Simulation summary

Formula & Symmetry & System & Method & Result \\
\hline
MgAg2La & - & (110)-cut slab, ca. 10 Å thick, in the ordered crystal's own setting, outermost La sites occupied by Ca & DFT-PBEsol & average nearest-neighbor distance 2.869 angstrom; thickness d from the bottommost to the topmost atom 8.382 angstrom; distance from a substituent to the closest unsubstituted atom of the slab 2.936 angstrom \\
MnZnPd2 & Pmmm & (110) surface, 9.0 Å film & DFT-PBE & average nearest-neighbor distance 2.637 angstrom; slab thickness d between the centres of the outermost atoms 6.948 angstrom; minimum distance between any two atoms 2.606 angstrom \\